Relaxed structures from a DFT study of these cases:
- an O vacancy with added H and F near the interface of amorphous Al2O3 on amorphous InGaZnO4
- an O vacancy near the interface of amorphous Al2O3 on amorphous InGaZnO4

They can include metastable forms and reference structures, such as a clean host or a free molecule. Learned potentials proposed many of the starting structures, and made any amorphous part.

A periodic cell (Al52FGa20HIn20O157Zn20), relaxed in HSE06:
271
Lattice="11 0 0 0 11 0 0 0 25.6374" pbc="T T T"
O 7.58 9.45 0.238
Ga 8.283 3.753 0.318
O 0.257 9.9 0.251
In 2.571 3.95 0.516
Zn 6.875 0.208 0.633
O 5.686 7.178 0.616
Zn 3.552 0.531 0.679
Ga 5.686 5.306 1.077
O 8.977 5.327 1.068
In 10.953 6.123 1.136
In 3.577 7.516 1.071
O 1.388 7.697 1.104
In 9.409 9.068 1.087
O 5.87 3.222 1.185
O 3.834 5.396 1.298
O 3.067 2.2 1.632
O 9.061 2.685 1.628
Zn 10.968 2.876 1.627
O 3.347 9.775 1.567
O 0.38 0.952 1.746
Zn 1.474 9.623 1.826
O 0.922 4.458 2.173
O 5.743 0.283 2.254
O 9.692 7.502 2.525
Ga 5.833 2.077 2.567
O 8.846 10.515 2.573
O 6.404 5.568 2.859
Zn 8.46 5.765 2.932
Ga 10.414 0.273 3.143
O 4.357 7.705 3.071
Ga 2.889 1.998 3.432
In 4.341 9.878 3.429
Zn 8.862 2.807 3.55
O 0.454 9.696 3.501
O 1.141 6.697 3.686
O 7.175 1.974 3.828
O 4.64 2.649 3.886
Ga 10.804 7.932 3.944
Zn 5.046 4.662 3.997
Ga 1.39 4.852 3.953
O 2.952 0.319 4.107
O 1.678 2.981 4.348
O 9.299 4.518 4.256
Zn 2.956 7.098 4.278
In 6.079 7.343 4.303
In 7.502 10.89 4.269
O 6.103 9.405 4.384
O 10.123 1.43 4.536
O 3.25 5.154 4.557
Zn 1.674 10.136 5.022
O 7.943 6.913 5.05
O 3.048 8.809 5.138
Ga 5.74 2.367 5.519
O 6.209 4.171 5.537
Zn 0.141 2.89 5.648
O 10.698 8.066 5.73
O 8.836 10.089 5.674
O 0.869 4.864 5.855
O 6.659 0.886 6.026
In 8.277 5.005 5.961
O 5.094 6.807 6.108
In 2.806 3.993 6.338
O 4.152 2.284 6.565
In 9.863 0.493 6.742
Zn 0.337 6.498 6.711
In 8.763 8.213 6.663
O 0.925 10.699 6.735
In 3.94 8.273 6.948
Zn 2.773 0.885 7.101
O 9.76 2.58 7.087
O 1.518 2.51 7.172
O 4.22 10.359 7.329
Zn 5.654 5.356 7.367
O 9.454 6.24 7.367
O 1.822 7.627 7.599
In 6.447 10.807 7.75
O 7.463 4.42 7.795
O 7.074 8.787 7.81
Ga 0.887 9.233 7.887
O 3.992 4.468 7.985
O 8.479 0.405 8.373
In 8.09 2.557 8.54
Ga 4.399 2.697 8.537
O 10.184 8.882 8.481
O 6.071 1.897 8.648
In 0.267 3.027 8.778
Zn 8.586 5.51 9.009
O 3.35 1.145 9.096
O 4.24 8.289 9.058
Ga 3.912 10.178 9.213
O 5.933 6.083 9.255
O 1.998 9.726 9.345
O 10.995 1.042 9.379
Zn 2.26 7.538 9.575
In 6.335 8.112 9.633
O 9.494 3.821 9.661
O 5.707 10.38 9.843
O 1.627 3.919 10.048
Zn 1.685 0.515 10.064
Ga 9.998 7.922 10.075
O 8.333 7.063 10.207
Ga 4.708 5.287 10.337
In 9.417 0.187 10.378
O 4.489 3.43 10.376
O 0.479 6.913 10.406
Zn 6.067 1.305 10.541
O 7.985 1.715 10.638
O 3.22 6.389 10.775
Ga 2.845 3.053 11.201
O 9.752 9.35 11.263
In 1.14 5.314 11.642
O 2.17 1.427 11.668
In 9.195 2.998 11.719
O 3.416 9.358 11.815
O 5.454 5.926 12.003
Zn 7.556 6.342 11.975
Ga 4.239 7.509 11.961
O 5.922 8.46 11.985
O 5.269 1.196 12.254
O 10.1 0.95 12.368
O 0.025 3.551 12.38
Zn 5.048 10.31 12.356
O 8.24 4.652 12.478
O 2.787 4.239 12.589
Ga 0.853 1.272 12.916
Ga 9.817 8.966 13.075
O 8.328 7.806 13.227
Ga 2.296 9.127 13.288
Zn 4.384 4.867 13.395
O 0.548 8.295 13.422
O 3.272 7.382 13.491
O 0.383 5.634 13.595
Ga 6.029 2.012 13.665
O 7.898 2.197 13.762
Ga 6.71 8.452 13.785
O 1.508 10.769 13.825
O 5.944 3.822 13.871
Al 7.76 4.114 14.085
O 6.298 10.201 14.085
Al 0.006 3.99 14.171
O 0.532 2.227 14.445
Al 0.62 6.975 14.622
O 9.521 10.008 14.573
In 9.391 1.121 14.82
O 9.366 3.843 14.989
O 7.471 5.666 15.017
O 3.072 9.253 15.091
O 5.751 7.625 15.248
O 5.357 1.46 15.338
O 4.143 5.713 15.302
Al 3.617 7.525 15.303
O 10.21 7.261 15.628
Al 1.891 10.467 15.57
O 1.975 6.758 15.677
Al 6.218 10.954 15.677
O 3.084 3.355 15.754
Al 5.844 5.734 15.796
O 0.786 4.27 15.873
Al 2.495 5.033 16.016
Al 9.826 8.997 16.031
Al 1.365 2.527 16.084
Al 8.66 6.488 16.069
O 7.839 0.398 16.25
O 2.18 0.997 16.298
Al 4.616 2.756 16.366
O 8.187 8.255 16.366
O 0.452 9.696 16.369
O 5.801 4.092 16.542
O 10.404 1.919 16.639
Al 9.553 3.532 16.806
O 5.527 9.775 16.779
Al 6.499 8.241 16.914
O 8.868 5.178 17.266
O 3.952 7.687 17.269
O 7.923 2.885 17.503
O 6.628 6.381 17.456
O 2.739 10.203 17.72
Al 7.865 1.171 17.844
Al 7.003 4.397 17.827
O 2.502 5.222 17.799
Al 4.186 9.335 17.838
O 4.309 1.945 17.899
O 1.535 2.615 18.026
Al 2.637 1.075 18.128
Al 1.004 9.615 18.076
Al 2.751 6.875 18.319
O 10.337 3.569 18.508
Al 10.862 1.807 18.615
Al 1.167 4.324 18.637
O 1.409 7.978 18.565
O 10.206 9.115 18.582
O 6.45 0.531 18.673
O 6.749 8.595 18.684
O 0.857 0.234 18.825
O 9.295 0.833 18.811
O 0.151 5.798 18.878
F 5.552 4.448 18.974
Al 9.511 5.104 19.162
Al 7.227 6.981 19.184
O 8.941 6.855 19.339
Al 10.728 7.483 19.278
H 7.742 4.711 19.366
Al 5.112 1.54 19.485
O 4.54 9.339 19.629
Al 9.472 10.314 19.673
Al 6.351 10.011 19.817
O 3.337 0.927 19.875
O 3.511 6.704 19.926
O 1.863 4.255 20.336
O 0.443 1.941 20.429
O 6.072 6.422 20.391
O 6.051 2.75 20.539
O 7.98 10.174 20.518
Al 0.951 0.225 20.715
Al 4.854 7.761 20.749
Al 5.94 4.599 20.784
O 5.528 0.344 20.897
O 9.735 4.738 20.913
O 2.054 9.789 20.854
Al 3.743 10.498 20.931
O 0.094 7.505 21.006
Al 2.911 5.494 21.056
O 10.432 10.385 21.098
O 6.191 8.794 21.449
Al 1.282 3.011 21.476
O 4.307 4.561 21.658
Al 0.021 5.801 21.807
Al 1.647 8.203 21.781
Al 6.604 1.646 21.869
O 3.597 8.23 21.993
O 1.793 6.3 22.14
Al 7.578 9.621 22.144
O 8.273 2.334 22.276
O 7.127 4.825 22.263
Al 8.825 4.198 22.356
O 0.97 0.501 22.53
O 2.662 2.465 22.52
O 0.408 3.995 22.62
O 3.829 10.932 22.754
Al 10.593 10.259 22.882
O 6.956 0.095 23.003
Al 4.116 3.355 22.953
O 9.045 9.085 22.994
O 5.588 2.397 23.149
O 9.746 5.955 23.065
Al 2.438 0.853 23.315
O 0.758 8.881 23.279
O 5.022 6.442 23.553
Al 4.137 7.905 23.624
Al 6.567 5.748 23.685
Al 5.316 10.829 23.718
Al 9.262 7.47 23.764
Al 8.728 1.756 23.899
O 9.987 0.529 24.198
O 9.302 3.56 24.207
O 7.563 7.161 24.17
O 5.356 9.123 24.234
Al 0.09 3.918 24.322
O 4.049 3.477 24.708
O 2.822 8.039 24.753
O 2.127 0.521 24.972
Al 5.712 2.647 25.031
Al 1.035 8.395 25.011
O 6.678 4.61 25.09
O 5.177 0.809 25.199
O 7.498 1.951 25.179
O 0.998 5.115 25.208
O 10.258 7.663 25.22
Al 6.554 8.215 25.185
O 0.548 2.556 25.334
Al 0.426 0.731 25.518
